DFT results

Compound & Symmetry & System & Theory & Result \\
\hline
ordered W0.6Mo0.4Ge0.2Si1.8 & Fmm2, no. 42 & neutral V_Mo center, 45 atoms per supercell & HSE & density of states within about 0.4 eV of the Fermi level 0.086 states/eV per atom \\
intermetallic Hf3Fe & Cmcm, no. 63 & - & GGA-PBEsol & density of states within about 0.4 eV of the Fermi level 1.165 states/eV per atom \\
Co4NiAl3 & Cmmm & - & SOGGA11 & density of states within about 0.4 eV of the Fermi level 0.851 states/eV per atom; spin polarisation near the Fermi level -14.92 %; largest spin moment on one atom 0.357 μB \\
full-Heusler MnCo2Si & - & Ir_Co center, substituted fraction x = 1/16 & r²SCAN & density of states within about 0.4 eV of the Fermi level 0.309 states/eV per atom; spin polarisation near the Fermi level 85.21 %; net spin moment of the cell 40 μB; largest spin moment on one atom 3.230 μB \\